Simulation summary

RPBE//rev-vdW-DF2 predicts that H2 adsorbed on Mo(110) precovered with 1.7 PhMe per nm² (1.75 nm² cell) (remark: the search may have missed a lower arrangement of the layer; a rough estimate, and no saddle) has an energy required to push the molecule through the adsorbed layer, relative to the gas of 0.31 eV.
G0W0@ωB97X-D3(BJ)//ωB97X-D3(BJ) predicts that gaseous HfCl2Br (name: bromodichlorohafnium) (remark: not checked against measurements) has an EB of occupied level 1 (numbered from the HOMO, degenerate levels grouped) of 8.0 eV, an EB of occupied level 2 (numbered from the HOMO, degenerate levels grouped) of 11.5 eV, an EB of occupied level 3 (numbered from the HOMO, degenerate levels grouped) of 12.3 eV, an EB of occupied level 4 (numbered from the HOMO, degenerate levels grouped) of 12.4 eV, an EB of occupied level 5 (numbered from the HOMO, degenerate levels grouped) of 12.6 eV and an EB of occupied level 6 (numbered from the HOMO, degenerate levels grouped) of 12.9 eV.
PBEsol ΔSCF on r2SCAN+rVV10 geometries gives an O atom (bonded to H and C; donating an H bond to O) of intact adsorbed hexafluoroacetylacetone (enol) on bare Ge(100) p(2×2) surface with tilted dimers (coverage 0.78 per nm²) (remark: not checked against measurements) an O 1s core-level shift (CLS) vs. O bonded to H and C in gas-phase Hhfac of -3.14 eV.
HSE06 on r2SCAN+rVV10 geometries predicts that polar orthorhombic (Pca21) HfO2 with La on 3.12% of the cation sites and V on 3.12% of the cation sites (stress-free, one quasi-random Hf30LaVO64 cell, uniform polarization reversal with oxygen crossing the cation planes, through Pbcm) has a calculated band gap Eg (at the transition state) of 3.10 eV.
r2SCAN+rVV10//rev-vdW-DF2 gives the reaction SiH3Cl* → SiH2Cl* + H* on Si-terminated MnP-type RhSi(011) (axes b < a < c) precovered with 4.4 CH2CHCH2 per nm² (1.58 nm² cell) (remark: the same calculation in rev-vdW-DF2 missed its lab check on clean surfaces' barriers; an adsorbed state may be short-lived; the layer rearranges into a higher form than its reference, and a lower one may exist; DFT didn't follow the whole path) an Ea from the adsorbed reactant of 0.78 eV.
HSE06 predicts that a defect pair of an Y dopant on a Zr site and a C dopant on an O site in monoclinic ZrO2 [P2_1/c, #14] (charge +2, spin 1/2, on the O site with 3 Zr at a mean 2.09 Å, about C1 symmetry, nucleus: Zr with 6 O at 2.04 to 2.32 Å and 1 C at 2.54 Å, 2.54 Å from the atom with the most spin) has a local spin population from Voronoi analysis of 0.060 electrons, a s-orbital spin population in the atom's PAW sphere of 0.010 electrons, a p-orbital spin population in the atom's PAW sphere of 0.004 electrons, a d-orbital spin population in the atom's PAW sphere of 0.035 electrons and a f-electron spin density integrated over the atomic PAW sphere of 0.001 electrons.
r2SCAN on HSE06 geometries gives a defect pair of a vacancy on the La sublattice and a Ge dopant on a La site in hexagonal La2O3 [P-3m1, #164] (charge -1, spin 1/2, about C1 symmetry, nucleus: La with 7 O at 2.34 to 2.71 Å, 2.71 Å from the atom with the most spin) (remark: this charge is never the stable one) a local spin population from Voronoi analysis of -0.006 electrons.
DD-r2SCAN predicts that a defect pair of a Na interstitial and an Al dopant on a Si site in low quartz (SiO2) (in its lowest form at each charge) (remark: not checked against measurements) has a relaxation volume ΔV_rel of the +1 charge state, Fermi energy at the valence band edge of 21.9 Å³ and a relaxation volume (charge state +1, electron reservoir at the CBM) of 42.6 Å³.
PBE0-D3(BJ) on r2SCAN+rVV10 geometries gives the reaction Ta-N + HBr → Ta-Br + H-N of one molecule with one Ta-N bond in amorphous Ta3N5 (at one 1.94 Å bond picked for a low product, with the attacked Ta bonded to 5 N, and the leaving N to 3 Ta at angles of 100° and 102° to the bond) (remark: a learned potential made the glass) a calculated electronic gap of the cell at k = 0 before the gas molecule enters of 3.08 eV.
r2SCAN ΔSCF on r2SCAN+rVV10 geometries predicts that an F atom (in F5W; bonded to W; accepting 2 H bonds from O; one of 5 alike) of reacted WF6 (split into F5OW (with O from the slab, with no bond to the surface) and F (on Mg)) on hydroxylated MgO(111) (13.1 bridging OH/nm²) (coverage 1.09 per nm²) (remark: its lab check passed, but had no case like this; other products may be lower) has a F 1s BE (vs. E_vac of the adsorbate-free surface, one-point calibration to experiment) of 687.94 eV.
r2SCAN on r2SCAN+rVV10 geometries predicts that a C atom (in C2H5S; bonded to 3 H and C) of reacted EtSH (split into C2H5S (on Si) and H (on Si)) on clean silicon (111) surface with its 2×2 adatom–rest-atom reconstruction (coverage 0.65 per nm²) (remark: the real surface's full reconstruction is left out; other products may be lower) has a Bader charge on C in the ground state of -0.04 e, a Bader atomic charge q(C) in the core-hole final state, hole charge counted of -1.11 e and a gain in QTAIM electron population of the adsorbate due to the core hole (exaggerates the charge transfer) of 0.16.
LAK on r2SCAN geometries gives an O atom (bonded to 3 Ga; 3.05 Å from the defect) at an O vacancy holding one H (charge -1; as H on metal; the missing O was bonded to 1 In and 2 Ga; nearest metals Ga at 1.7 Å, In at 1.9 Å, Ga at 2.1 Å, Ga at 3.1 Å and Ga at 3.6 Å) in amorphous In-Ga oxide (In:Ga = 1:5) (remark: such values missed their lab check; a learned potential made the glass; metals trap two of the electrons, and in HSE06 such forms are almost never as stable as charge +1) a C_Q (e²qQ/h) of ¹⁷O of 5.15 MHz.
HSE06 predicts that a defect pair of a Mg dopant on a Zn site and a Cu dopant on a Zn site in wurtzite ZnO (charge +1, spin 1, about C1 symmetry, nucleus: Cu with 4 O at 1.89 to 1.90 Å, part of the defect and with the most spin) (remark: transition-metal guests' couplings missed their lab check; much of the isotropic part may be the PAW potential's error; the orbital term is left out, and may be large) has a copper-63 hyperfine interaction along the principal axis of weakest coupling of -200 MHz, an intermediate-magnitude principal value of the ⁶³Cu hyperfine tensor of -302 MHz, a largest-magnitude principal ⁶³Cu HFCC of -348 MHz and a core-shell contribution to the ⁶³Cu isotropic HFCC of -150 MHz.
HSE06 gives a Ca dopant on a La site in rhombohedral AlLaO3 (in its lowest form at each charge) (remark: rough, as the host's stress is far from linear; the supercell may bias an open shell's anisotropy; not checked against measurements) a biaxial strain coefficient of the formation energy, (001) plane, tensile strain positive, charge state q = 0 of 32 meV/%, a strain derivative of the defect formation energy for uniaxial stress along [100] (tensile strain positive), charge state 0, minimum over defect orientations of -50 meV/% and a strain derivative of the defect formation energy for uniaxial stress along [100] (tensile strain positive), charge state 0, maximum over defect orientations of 40 meV/%.
LAK + Landauer transport gives Ti-doped Σ5 (210)[001] symmetric tilt grain boundary in fcc Al (substituting for Al, 5.61 solute atoms per nm²) (remark: the same calculation in r2SCAN missed its lab check on pure metals' clean boundaries; the solute changed the boundary's structure; may not be converged) a ΔγGB (specific resistance change from the clean GB) of 0.538 fΩ m², a RA of 0.988 fΩ m², an average reflection probability R of 57.9 % and a Landauer conductance per unit cross-sectional area of 0.5857 ×10¹⁵ S/m².
HSE06 on r2SCAN geometries predicts that an O atom (bonded to 3 In and 1 Ga; 3.95 Å from the defect) at interstitial H (charge -1; as a hydroxyl; nearest metals Zn at 2.6 Å, Ga at 2.7 Å, In at 2.7 Å, In at 2.7 Å and Zn at 3.1 Å) in amorphous InGaZnO_x (In/Ga/Zn molar ratio 2/1/1) (remark: such values missed their lab check; a learned potential made the glass; it may ionize in a larger cell; metals trap two of the electrons, and in HSE06 such forms are almost never as stable as charge +1) has a C_Q (e²qQ/h) of ¹⁷O of -2.72 MHz.
transition-state theory on r2SCAN+rVV10 predicts that the reaction NH2* + H* → NH* + H2(g) (elimination from an adsorbed fragment; the group's H leaves with the other site's H, and its N atom bonds to that site) at two bonded surface atoms (In-NH2 and N-H) on InN (10-10) surface, otherwise clean (1.61 nm² cell) (remark: not checked against measurements; a higher saddle may lie on the way; the surface rearranged as it relaxed) has a log10 of the rate constant in s⁻¹ at 400 °C of -15.7, a log10 of the rate constant in s⁻¹ at 550 °C of -10.5 and a log10 of the rate constant in s⁻¹ at 700 °C of -6.8.
PBEsol predicts that migration of the In_C–V_C pair in cubic diamond (C) (path: the lowest for long-range travel, charge -2) (remark: depends on the cell's size; the same calculation in r2SCAN missed its lab check) has a pressure derivative of the migration barrier, dE_m/dP of 6.0 Å³, a dE_m/dε for in-plane biaxial strain, (001) plane (ε > 0 in tension, min. over orientations) of -498 meV/%, a strain derivative of the migration barrier for biaxial strain in the (001) plane (tensile positive), maximum over orientations of 113 meV/%, a smallest signed change in migration barrier per unit tensile strain over all orientations, uniaxial stress along [110] of -246 meV/% and a largest (most positive) strain coefficient of the migration energy among orientations, under uniaxial tension along [110] of 287 meV/%.
RPBE on rescaled rev-vdW-DF2 geometries predicts that a single Rh-for-Al substitution 4.1 Å under the mixed Al–Co termination of CoAl(110) (remark: the same calculation in rev-vdW-DF2 missed its lab check on pure metals) has a substitution energy E_sub (Rh on the Al site, elemental solid reference states) of 2.07 eV.
PBEsol predicts that the band of the bend of SiH bonded to three Ge (2 modes per cell) at the reacting site before the step Si-H* + Hf(NEtMe)4 → Si-Hf(NEtMe)3* + HNEtMe on Si0.5Ge0.5(100)-(2×1):H (one H bonded to each dimer atom) (1.2 nm² cell) (remark: one random arrangement of the alloy) has an intensity-weighted band centre (harmonic) of 575 cm⁻¹.
r2SCAN ΔSCF on r2SCAN+rVV10 geometries predicts that a Sn atom (in C4H12N2Sn; bonded to 2 N, and to 2 O of the surface) of the adsorbed product of the step O-H* + O-Sn(NMe2)3* → (O)2Sn(NMe2)2* + HNMe2 (earlier: Sn(NMe2)4 binds at O-H and loses NMe2 as HNMe2) on hydroxylated SnO2(110) surface of rutile carrying 4.7 terminal plus 4.7 bridging OH per nm² (coverage 0.78 per nm²) (remark: its lab check passed, but had no case like this; the product may have lower forms) has a tin 3d5/2 core-electron binding energy shift (ΔCEBE) from the same level in the substrate of 0.16 eV, a Sn 3d5/2 XPS shift due to initial-state effects, measured from the substrate's own peak of 0.09 eV and a Sn 3d5/2 core-level shift from the substrate line (final-state part only) of 0.07 eV.
LAK ΔSCF on r2SCAN geometries predicts that a Zn atom (neighbours O at 1.99, 2.01 and 2.03 Å; H at 1.66 Å; nearest metal Zn at 2.77 Å; 1.66 Å from the defect) at an O vacancy with one H 4.1 Å away (charge -1; as H on metal; the missing O was bonded to 2 In and 2 Zn; the metals nearest to the vacant site are Zn at 1.6 Å, In at 1.8 Å, In at 2.5 Å, In at 3.1 Å and Zn at 3.3 Å) in amorphous In-Zn-O with In:Zn = 1:1 (remark: not checked against measurements; a learned potential made the glass; metals trap two of the electrons, and in HSE06 such forms are almost never as stable as charge +1; without the cell's charged background, about 0.2 eV higher per unit of positive charge) has a XPS chemical shift ΔEb of the Zn 2p level relative to its mean in the defect-free film of 0.34 eV.
HSE06 ΔSCF predicts that an N atom (bonded to 2 Si at 1.68 to 1.72 Å and 1 Ga at 1.91 Å; 2.7 Å from the defect's centre; 1.1 Å into the amorphous Si3N4 from the interface at the Ga face (0001) of GaN) at an N dangling bond (backed by two Si and one Ga) (charge -1; 1.2 Å into the amorphous Si3N4 from the interface at the Ga face (0001) of GaN) in a stack of Si3N4 on the polar faces of GaN (remark: atoms' shifts narrowly missed their lab check; one small model of the interface; includes this model's interface dipole) has a N 1s binding energy shift referenced to the average in the interior of defect-free GaN of -1.17 eV.
B2GP-PLYP-D3(BJ)//ωB97X-D3(BJ) predicts that the gas-phase dissociative ionization e⁻ + CoH(iPr-amd) → CoH + iPr-amd⁺ (rearranged) + 2 e⁻ (iPr-amd: N,N'-diisopropylacetamidinato) (remark: not checked against measurements; spin-contaminated; an electronic state is unsure) has a thermochemical onset at 0 K of 9.62 eV.
r2SCAN+rVV10 gives a top Sn atom (originally bonded to 6 F) carrying 2 NMe3 on SnF4(001) slab (1.65 nm² cell) (remark: a state may be metastable) a Bader charge of the Sn atom of 2.60 e, a total ligand charge from Bader analysis of 0.53 e, an outward relaxation of the Sn atom of 3.79 Å, a shortest tin–surface bond length of 2.24 Å and a number of unbroken bonds between the Sn atom and the surface of 1.
BEEF-vdW on rev-vdW-DF2 geometries gives an ordered monolayer of the alcohol C8H18O (R-OH → RO* + H*, R = octyl, H* on a surface anion) on clean anatase TiO2(101) surface (3.45 molecules per nm², 2 per cell) (remark: this kind of calculation missed its lab check; such changes were mostly too negative; protons moved, so the layer isn't quite the equation's product) a WF shift vs. uncoated substrate (flat-band vacuum-level step) of -1.81 eV.
r²SCAN gives dissolved Zr in Mo3Si [Pm-3n] (rich limits set by the pure elements or spontaneous vacancies, ignoring other compounds) (remark: this method missed its lab check) an activation energy for Mo-vacancy-mediated diffusion at equilibrium under Mo-rich conditions, referenced to the most stable site of 5.31 eV and an equilibrium activation energy Q for diffusion via Mo vacancies in the Si-rich limit, measured from its lowest-energy site of 4.87 eV.
harmonic transition-state theory on rev-vdW-DF2 predicts that the reaction MoH2Cp2* → MoH2(cyclo[CCHCHCHCH])(Cp)* + H* on Si-terminated tetragonal MoSi2(112) precovered with 4.8 I per nm² (1.65 nm² cell) (remark: this method missed its lab check on clean surfaces' barriers; the surface itself rearranges; the layer rearranges into a higher form than its reference, and a lower one may exist; may be too fast, as any rise to the separated fragments isn't counted) has a base-10 logarithm of the forward reaction rate constant in s⁻¹ at 200 °C of 4.1, a base-10 logarithm of the forward reaction rate constant in s⁻¹ at 300 °C of 5.5 and a base-10 logarithm of the forward reaction rate constant in s⁻¹ at 400 °C of 6.5.
r2SCAN with semicore states gives the 48 Ga atoms in amorphous In-Ga-O with In:Ga = 1:2 (defect-free, quenched sample 7) (remark: such values missed their lab check; a learned potential made the glass) an average magnitude of the ⁷¹Ga quadrupole coupling constant C_Q over all Ga atoms of 18.4 MHz, a magnitude of the ⁷¹Ga quadrupole coupling constant C_Q averaged over the 31 atoms with 4 O nearest neighbors of 18.9 MHz, a magnitude of the ⁷¹Ga quadrupole coupling constant C_Q averaged over the 14 atoms with 5 O nearest neighbors of 17.8 MHz and a magnitude of the ⁷¹Ga quadrupole coupling constant C_Q averaged over the 3 atoms with 6 O nearest neighbors of 16.2 MHz.
r²SCAN predicts that an additional C atom in a-Ti35Al15N50 (in one cell, at the most stable site, with nearby atoms Al 1.91, Ti 2.04, Ti 2.07, Ti 2.14, Ti 2.32 Å away, without zero-point energy) (remark: not checked against measurements; a site's energy may be too low, if the glass itself settled; a most stable site has a host atom moved to another place, and a lower one may have been missed; a learned potential made the glass) has a ΔE_sol per atom at the most stable site, referenced to diamond of -0.53 eV.
r²SCAN predicts that F on O's site next to a vacancy of Hf in HfSiO4 [I41/amd] (charge -1) has a mean Bader charge on 2 O atoms at 2.4 Å from the defect centre of -1.44 e, a 2-atom average QTAIM charge for the lower-valued of 2 kinds of O site 2.5 Å from the defect centre of -1.45 e, a Bader charge of one O atom 2.5 Å from the defect center (higher value of the 2 types at that distance) of -0.79 e, a Bader atomic charge at a single Si site (distance to defect centre: 2.6 Å) of 3.20 e, a Bader atomic charge at a single Si site (distance to defect centre: 2.9 Å) of 3.19 e and a Bader atomic charge at a single Hf site (distance to defect centre: 2.9 Å) of 2.73 e.
PBEsol predicts that the band of the antisymmetric Al-N stretch of N bonded to three Al and Hf (mixed with the Hf-N stretch of N bonded to three Al and Hf; the highest in wavenumber of 3 such; one mode per cell) at the reacting site after the step Hf(NMe2)4 → Hf(NMe2)3* + NMe2* on uncovered AlN(10-10) (0.9 nm² cell) (remark: not checked against measurements; the product may have lower forms; rough, from few k-points) has an IIR per cell (in-plane, x + y) of 510 km/mol.